DFT results

r2SCAN gives tetragonal ordered AgGa₀.₅Al₀.₅S₂ in I-4, no. 82 a mean vibrational wavenumber of the Ag sublattice of 68 cm⁻¹, a mean vibrational wavenumber of the Ga sublattice of 180 cm⁻¹, a mean vibrational wavenumber of the Al sublattice of 327 cm⁻¹ and a mean vibrational wavenumber of the S sublattice of 264 cm⁻¹. r2SCAN gives tetragonal Al1 Cu2 Mn1 Se4 in I-4, no. 82 a mean vibrational wavenumber of the Cu sublattice of 128 cm⁻¹, a mean vibrational wavenumber of the Mn sublattice of 171 cm⁻¹, a mean vibrational wavenumber of the Al sublattice of 296 cm⁻¹ and a mean vibrational wavenumber of the Se sublattice of 152 cm⁻¹. r2SCAN+U gives monoclinic Cr1 F8 H2 K2 in P2₁/c, no. 14 a mean vibrational wavenumber of the K sublattice of 122 cm⁻¹, a mean vibrational wavenumber of the Cr sublattice of 376 cm⁻¹, a mean vibrational wavenumber of the H sublattice of 1571 cm⁻¹ and a mean vibrational wavenumber of the F sublattice of 281 cm⁻¹. r2SCAN+rVV10 predicts that tetragonal Be1 Cu2 Sn1 Te4 in I-4, no. 82 has a mean vibrational wavenumber of the Cu sublattice of 127 cm⁻¹, a mean vibrational wavenumber of the Be sublattice of 414 cm⁻¹, a mean vibrational wavenumber of the Sn sublattice of 132 cm⁻¹ and a mean vibrational wavenumber of the Te sublattice of 117 cm⁻¹.